compound, system, theory, remark, change in vacuum level on adsorption (after minus before) [eV]
"fluorinated wurtzite ZnO(10-10), with 11.9 F per nm²", "reacted MoF6 (split into F5MoO (with O from the slab, on Zn) and F (on Zn)), coverage 0.75 per nm²", r2SCAN on r2SCAN+rVV10 geometries, "the surface is metastable, as it has a lower form; other products may be lower", -0.09
a-Si3N4 with 4.3 NH2 sites and 4.3 NH sites per nm² of surface, "intact adsorbed EtOH, coverage 0.86 × 10¹⁴ cm⁻²", r2SCAN on r2SCAN+rVV10 geometries, "one small patch, and a learned potential made the glass; the surface is metastable, as it has a lower form", 0.02
am-HfO2 with a surface F concentration of 6.7 at./nm², "intact adsorbed MoO2Cl2, coverage 0.84 × 10¹⁴ cm⁻²", r2SCAN on r2SCAN+rVV10 geometries, "one small patch, and a learned potential made the glass; the surface is metastable, as it has a lower form; at best metastable, as a reacted form is lower", -0.54
"F/Si(100)-(2×1) (1 ML, one F per dimer atom)", "intact adsorbed Zr(NMe2)4, coverage 0.85 × 10¹⁴ cm⁻²", r2SCAN on r2SCAN+rVV10 geometries, "at best metastable, as a reacted form is lower", -1.48
clean (10-10) surface of GaN, "intact adsorbed TaCl5, coverage 1.01 × 10¹⁴ cm⁻²", r2SCAN on r2SCAN+rVV10 geometries, "partly dissociated, with a bond stretched by over 18%", 0.83
"silylated SiO2 (α-cristobalite, (101) face) with 2.4 –OSi(CH₃)₃ and 2.4 residual OH per nm²", "reacted C2H2 (turned into C3H5 (with CH3 from the slab, on Si)), coverage 0.61 × 10¹⁴ cm⁻²", r2SCAN on r2SCAN+rVV10 geometries, one of several forms of this termination; other products may be lower, 0.04
amorphous Ta2O5 with a surface OH density of 4.7 nm⁻², "adsorbed product of the step O-H* + O-TaCl4* → (O)2TaCl3* + HCl (earlier: TaCl5 binds at O-H and loses Cl as HCl), coverage 0.79 × 10¹⁴ cm⁻²", r2SCAN on r2SCAN+rVV10 geometries, "one small patch, and a learned potential made the glass; the surface is metastable, as it has a lower form; the product may have lower forms", 1.60
hydroxylated α-Al2O3(0001) surface with 15.3 bridging OH groups per nm², "adsorbed product of the step O-H* + O-GaMe2* → (O)2GaMe* + CH4 (earlier: GaMe3 binds at O-H and loses Me as CH4), coverage 0.73 × 10¹⁴ cm⁻²", r2SCAN on r2SCAN+rVV10 geometries, the product may have lower forms, 0.21
clean (11-20) surface of the 4H polytype of SiC, "reacted SiCl4 (split into Cl3Si (on C and Si) and Cl (on Si)), coverage 0.93 × 10¹⁴ cm⁻²", r2SCAN on r2SCAN+rVV10 geometries, other products may be lower, -0.32
amorphous InGaZnO4 with a surface OH density of 6.9 nm⁻², "adsorbed product of the step O-H* + O-GaMe2* → (O)2GaMe* + CH4 (earlier: GaMe3 binds at O-H and loses Me as CH4), coverage 0.86 × 10¹⁴ cm⁻²", r2SCAN on r2SCAN+rVV10 geometries, "one small patch, and a learned potential made the glass; the surface is metastable, as it has a lower form; the product may have lower forms", 0.37
"Ge(100)-(2×1) with every dimer capped by one OH and one H, the OH groups aligned on one side of the row", "adsorbed product of the step O-H* + ZnEt2 → O-ZnEt* + C2H6, coverage 0.78 × 10¹⁴ cm⁻²", r2SCAN on r2SCAN+rVV10 geometries, the product may have lower forms, -0.07
clean m-ZrO2(-111), "reacted SiMe3(OH) (split into C3H9OSi (on Zr) and H (on O)), coverage 0.75 × 10¹⁴ cm⁻²", r2SCAN on r2SCAN+rVV10 geometries, other products may be lower, -0.23
AlN(0001) with 3/4 ML of F (1 ML = one per top-layer Al atom), "intact adsorbed pyridine, coverage 1.00 × 10¹⁴ cm⁻²", r2SCAN on r2SCAN+rVV10 geometries, the slab has an unscreened polarization field; a bond of the surface opens, -0.36
clean (110) surface of InP, "reacted SiH2I2 (split into H2ISi (on In and P) and I (on In)), coverage 0.68 × 10¹⁴ cm⁻²", r2SCAN on r2SCAN+rVV10 geometries, other products may be lower, 0.12
unfunctionalized (0001) face of hexagonal La2O3, "reacted SiHCl3 (split into Cl2HSi (on La and O) and Cl (on La)), coverage 0.83 × 10¹⁴ cm⁻²", r2SCAN on r2SCAN+rVV10 geometries, other products may be lower, 0.60
"Si0.5Ge0.5(100) slab with one Si-bound OH and one Ge-bound H per dimer, alternating between the two sides of the row", "reacted AlMe2(OiPr) (turned into C5H14AlO2 (with OH from the slab, on Si)), coverage 0.82 × 10¹⁴ cm⁻²", r2SCAN on r2SCAN+rVV10 geometries, one random arrangement of the alloy; other products may be lower, 0.35